LaScTe (P4/nmm) by DFT-PBEsol -> minimum optical phonon frequency ω<sub>min</sub> at the Γ point (imaginary modes negative) 70.74 cm^-1, 300 K lattice-scattering resistivity in the basal plane 30.62 uOhm cm, phonon-limited resistivity along the c axis at 300 K 58.63 uOhm cm, dimensionless electron–phonon coupling λ<sub>el</sub>-ph 0.233, electron mean free path at 300 K 5.935 nm